We ran rev-vdW-DF2 on a two-quintuple-layer α-In₂Se₃ slab (tetrahedral sides away from the van der Waals gap) during interlayer slip from AbBcA-BaCcB to AbBcA-CbAaC (bottom-up stacking notation, uppercase anions) (remark: not checked against measurements; a layer's own planes slip at some shifts, so it may keep its form only by symmetry; sensitive to the choice of valence shells) and found that its Frenkel-Kontorova shear soliton energy is 0.688 eV/nm, its tensile domain wall energy (Frenkel-Kontorova model) is 1.242 eV/nm and its FK-model width of a tensile domain boundary is 5.81 nm. When the gas-phase reaction MoCpEt(CO)3 → MoCpH(CO)3 + C2H4 is calculated with transition-state theory on ωB97M-V//PBE0-D3(BJ) (remark: not checked against measurements), the base-10 logarithm of the high-pressure limiting rate constant (in s⁻¹) at 200 °C is -9.1, the base-10 logarithm of the high-pressure limiting rate constant (in s⁻¹) at 300 °C is -5.1 and the base-10 logarithm of the high-pressure limiting rate constant (in s⁻¹) at 400 °C is -2.2. When MoTe₂ (2H polytype, P63/mmc) containing 4.1×10²⁰ Nb atoms per cm³ on 3.12% of its Mo lattice sites (bulk layered compound, periodic impurities in the neutral charge state, lattice vectors from r2SCAN+rVV10 before doping, SOC off) is calculated with r2SCAN on r2SCAN+rVV10 geometries (remark: not checked against measurements), the root-mean-square matrix element for hole scattering by dopants, multiplied by the cell volume, at wavevector transfer 0.89 Å⁻¹ and 0.13 eV from the band edge is 35 eV Å³. When the initial uptake of MoO2Cl2 after the inhibitor aniline (100 Pa; a full layer wherever it stays) on bare Mo(110) versus 4H-SiC(0001), with one H on each top Si atom (precursor at 10 Pa) is calculated with transition-state theory on optB88-vdW//r2SCAN+rVV10 (no better than guessing on published processes) (remark: r2SCAN+rVV10 missed its lab check on sticking probabilities; first steps on ideal surfaces, not a film's selectivity; the limits are for a further step that takes 1 s or no time; this approach missed its lab check on selectivity; uptake on Mo(110) may be too high), the lower limit of log10 of the uptake rate on Mo(110) over that on H-terminated SiC (250 °C) is 2.3, the lower limit of log10 of the uptake rate on Mo(110) over that on H-terminated SiC (400 °C) is 1.6, the lower limit of log10 of the uptake rate on Mo(110) over that on H-terminated SiC (550 °C) is 1.2, the upper limit of log10 of the uptake rate on Mo(110) over that on H-terminated SiC (250 °C) is 11.8, the upper limit of log10 of the uptake rate on Mo(110) over that on H-terminated SiC (400 °C) is 10.5 and the upper limit of log10 of the uptake rate on Mo(110) over that on H-terminated SiC (550 °C) is 10.8. We ran r2SCAN-D4//ωB97X-D3(BJ) on the gas-phase DI channel e⁻ + CHF₂CHF₂ → 2e⁻ + CHF₂CHF⁺ + F (parent molecule: 1,1,2,2-tetrafluoroethane) and found that its minimum energy thermochemically required for the reaction at 0 K is 14.32 eV. When N_O in amorphous Ga-Zn oxide (Ga:Zn = 2:1) (net defect charge 0, nitrogen forming bonds of 1.89 and 1.91 Å to gallium and 2.00 Å to zinc) is calculated with DFT-r2SCAN (remark: a learned potential made the glass), the net Bader charge of that nitrogen atom is -1.16 e. When a boron–platinum defect pair (B(Si)–Pt(Si)) in diamond cubic Si (space group #227) (charge +1, C3v symmetry, local vibrational mode: the only one, 2-fold degenerate) is calculated with RPBE at r2SCAN's lattice, the harmonic frequency calculated in the 64-atom host supercell with one k-point is 609 cm-1. When an iron dopant on a nickel site in NiSi (space group #62) is calculated with r2SCAN + defect scattering theory (remark: not checked against measurements), the Δρ_0,avg/c in the dilute limit is 8.88 μΩ cm per at.%, the a-axis residual resistivity per atomic percent in the dilute limit is 8.29 μΩ cm per at.%, the dilute-limit defect resistivity per at.% for current along b is 8.41 μΩ cm per at.% and the c-axis residual resistivity per atomic percent in the dilute limit is 9.94 μΩ cm per at.%.